At the the learned potential PET-MAD, at its own relaxed structure and not DFT's level, HfNb8P (Cmcm, orthorhombic) shows a V (MLIP-relaxed) of 17.97 Å³/atom, an E_form (relaxed and evaluated with an ML potential) of -0.321 eV/atom and an energy above hull after MLIP-only relaxation of 20 meV atom⁻¹.
At the GGA-PBE level, Sn (Cmcm) shows a magnetic moment per atom of 0.0 μ_B/atom.
Measurements on MnO2 (phase not stated) find a formation enthalpy of -520 kJ/mol, or -1.796 eV/atom (298 K). At the r2SCAN+U level, MnO2 (P2/m, monoclinic) shows a formation energy from the elements of -1.8 eV/atom.
According to rev-vdW-DF2, AuHg2O4Tl (I4/m, tetragonal) has a magnetic moment per atom of 0.0 μ_B/atom.
At the r²SCAN level, Li3AuC4 (I4/mmm) shows a magnetic moment per atom of 0.0 μ_B/atom.
According to HSE, C2KO6Sc (R-3m, rhombohedral) has a theoretical band gap Eg of 5.1 eV.
According to r2SCAN+U, Cr7O12 (P1) has a ρ_calc of 4.88 g/cm3 and an electronic density of states at the Fermi level N(EF) of 0.296 per eV per atom.
According to r²SCAN, Ga2Ni2Sr (I4/mmm, tetragonal) has a theoretical band gap Eg of 0.0 eV.
According to GGA-PBE, Al3Mn2Si (C2, monoclinic) has a highest magnetic moment on any atom of 0.72 μ_B, a net magnetization of 0.15 T, an abs((N_↑ − N_↓)/(N_↑ + N_↓)) at EF of 100 % and a ferromagnetic stabilization energy relative to the lowest competing magnetic order of 3 meV per magnetic atom.
According to GGA-PBE, Ga3Ni9Ti4 (Pm-3m, cubic) has a magnetic moment per atom of 0.0 μ_B/atom.
At the r2SCAN+U level, CuF6Fe (Pn-3, cubic) shows a formation energy from the elements of -2.2 eV/atom.
At the optB86b-vdW level, PdSSe (P212121, orthorhombic) shows a ρ_calc of 5.90 g/cm3 and a decomposition energy ΔEd (compound minus competing phases) of 33 meV atom⁻¹.
According to r2SCAN+U, CrMnO4 (Imma, orthorhombic) has a ρ_calc of 4.22 g/cm3 and an electronic density of states at the Fermi level N(EF) of 0.163 per eV per atom.
At the r²SCAN level, AuPbPd (Pnma, orthorhombic) shows a ρ_calc of 14.05 g/cm3, a cohesive energy per atom of 3.56 eV/atom and an electronic density of states at the Fermi level N(EF) of 0.347 per eV per atom.
At the HSE level, CsLiSn2 (Fd-3m, cubic) shows a theoretical minimum direct band gap of 1.00 eV.
At the r²SCAN level, Ba3O6W (P21/c, monoclinic) shows a magnetic moment per atom of 0.0 μ_B/atom.